DFT results

When CInMoTa (P-6m2, No. 187) is calculated with PBEsol, the resistivity at 300 K is 31.7 μΩ cm.
We ran PBEsol+DMFT on L12 Ni3Fe (Pm-3m) (-1.2% biaxial strain in the (001) plane) and found that its largest lasting moment of a d shell in the paramagnet is 2.535 μB and its largest instantaneous moment of a d shell is 2.752 μB.
When Ba4Ge3O10 (I4/mmm, No. 139) (uniaxial strain ε = -1.5% along [110]) is calculated with r²SCAN (remark: without LO-TO splitting), the top optical phonon is 585 cm⁻¹.
When SSeY2 (R3m, No. 160) is calculated with r²SCAN, the elastic constant C33 is 160.4 GPa, the elastic constant C44 is 65.46 GPa, the Poisson's ratio (Hill average) is 0.246, the longitudinal speed of sound in a polycrystal is 5.514 km/s, the transverse speed of sound in a polycrystal is 3.198 km/s and the elastic Debye temperature is 373.1 K.
When GaIrLiNb (F-43m, No. 216) is calculated with BEEF-vdW, the volume is 14.7 Å³ per atom.
When 4H-SiC (P63mc) (+4.5% shear strain between [0001] and [1-100]) is calculated with r²SCAN, the calculated smallest direct gap is 3.672 eV. When unstrained SiC (3C, F-43m) is measured, the smallest direct gap is 6.0 eV (298 K).
We ran MACE-MPA-0 (machine-learned potential) on DyMn2Si2 (I4/mmm, No. 139) (remark: without LO-TO splitting) and found that its top optical phonon is 349 cm⁻¹.
We ran r²SCAN on AlGa4N4Sb (Imm2, No. 44) and found that its volume is 13.5 Å³ per atom.
We ran PET-MAD-S 1.6 (machine-learned potential) on Ca2GaIr2Si (P4mm, No. 99) and found that its lowest optical phonon at the zone centre (negative if imaginary) is 124.2 cm⁻¹.
When CHfNTi (R3m, No. 160) (constrained to the VTiCN lattice) is calculated with PBEsol, the resistivity times mean free path, ρλ (in the basal plane) is 8.688 10⁻¹⁶ Ω m² and the resistivity times mean free path, ρλ (along c) is 8.056 10⁻¹⁶ Ω m².
When Hg5S3Te2 (Imm2, No. 44) is calculated with Stillinger-Weber (force field), the volume is 28.2 Å³ per atom.
When Hf2S4Se6Sn3 (P3m1, No. 156) is calculated with optB86b-vdW, the volume is 24.5 Å³ per atom.